Simulation summary

[r2SCAN+rVV10] SnB₄O₇ (#18): formation energy = -2.37 eV per atom
[r2SCAN+rVV10] LiLuTe₆ (#221): formation energy = -0.51 eV per atom
[r2SCAN meta-GGA] LuSF (R-3m): formation energy = -3.23 eV per atom
[r2SCAN meta-GGA] Zn₂AlSbN₄ (#82): formation energy = -0.41 eV per atom
[r2SCAN+rVV10] KC₈ (#160): formation energy = -0.04 eV per atom; vs observed: KC8 (Fddd): formation enthalpy -32.1 kJ/mol
[optB86b-vdW] CNCl (Pmmn): formation energy = 0.29 eV per atom
[r2SCAN meta-GGA] Ca₂SiO₄ (#33): formation energy = -3.31 eV per atom; vs observed: Ca2SiO4 (phase not stated): formation enthalpy -2328.4 kJ/mol (298 K)
[r2SCAN+rVV10] hexagonal LaCl₃: formation energy = -2.87 eV per atom; vs observed: formation enthalpy -263.6 kcal/mol (298 K)